| crystal | symmetry | theory | volume [Å³/atom] |
|---|---|---|---|
| Ag₅Cl₅Hg₄P₈ | C2/m, #12 | DFT-r2SCAN | 22 |
| Co₂Ga₅La | Immm, #71 | DFT-r2SCAN | 17 |